CH3CH2OH adsorbed on a (111) rhodium surface already carrying 1.9 acetylacetonate groups per square nanometer, 1.57 nm² cell, acac: acetylacetonate
functional: rev-vdW-DF2
shortest O–Rh bond length between adsorbate and surface: 2.19 Å
d_max(C-H) within the adsorbate: 1.11 Å
C-C bond length of the adsorbed species: 1.51 Å
adsorbate C–O bond length: 1.45 Å
adsorbate O–H bond length: 1.00 Å